Calculations on the C–Ga complex (C_O–Ga_Zr) in monoclinic ZrO₂ (q = +2, 3-coordinate O site, point group C1) with r²SCAN yield an average distance between the defect C atom and 2 neighboring O atoms of 1.338 Å and a total spin magnetic moment of 1 μ_B.

Calculations on the reaction SiH3Cl* → SiH2Cl* + H* on Si-terminated tetragonal WSi2(112) precovered with 4.8 CH3 per nm² (1.24 nm² cell) with harmonic transition-state theory on optB88-vdW//rev-vdW-DF2 (remark: the same calculation in rev-vdW-DF2 missed its lab check on clean surfaces' barriers; the surface itself rearranges; the layer rearranges into a higher form than its reference, and a lower one may exist) yield a log10 of the forward rate constant in s⁻¹ at 200 °C of -1.2, a log10 of the forward rate constant in s⁻¹ at 300 °C of 1.2, a log10 of the forward rate constant in s⁻¹ at 400 °C of 2.8, a log10 of the reverse rate coefficient in s⁻¹ per surface site at 300 °C, for unit coverages of the reacting species of 0.6 and a log10(reaction probability per collision from the gas) at 300 °C, site blocking by the layer ignored of -11.8.